Simulation summary

surface reaction CH3CH(CH2)CH3_ads → CH3C(CH2)CH3_ads + H_ads on Al3Sc(111), Al/Sc termination; rev-vdW-DF2 (remark: not checked against measurements); reaction energy (each species adsorbed separately): 0.19 eV
amorphous InGaZnO4 (cooled at 3 K/ps), H atom (neighbours Zn at 1.66 Å (which has 3 O), Zn at 1.69 Å (3 O); nearest O at 2.65 and 2.87 Å) at an O vacancy holding one H (charge +1; as H on metal; the missing O was bonded to 2 Ga and 2 Zn; nearest metals Zn at 1.6 Å, Zn at 2.2 Å, Ga at 2.3 Å, Ga at 2.6 Å and Ga at 3.5 Å); DFT-r2SCAN (remark: such values missed their lab check, which had only other elements; a learned potential made the glass); quadrupole coupling C_Q of ²H: 0.048 MHz; field-gradient asymmetry η: 0.86
the reaction CCCHCHCC* + O* → CCCHCCC* + OH* on Mo(321); rev-vdW-DF2 (remark: this method missed its lab check; a much lower path may exist); activation barrier from the separately adsorbed reactants: 2.01 eV
low-cristobalite SiO2(101) with 4.9 single silanol groups per square nanometre, reaction O-SiH2I* + O3 → O-SiHI(OOOH)* (oxidant's insertion; following O-H* + SiH2I2 → O-SiH2I* + HI; the grafted Si is bonded to one O of the surface), 1.63 nm² supercell; HSE06-D3(BJ)//r2SCAN+rVV10 (remark: not checked against measurements; one determinant describes ozone poorly); activation barrier (from the adsorbed state): 0.27 eV; transition-state energy (relative to the separated reactants): 0.12 eV; reverse barrier: 3.91 eV; overall barrier (largest rise from any state to a later one): 0.27 eV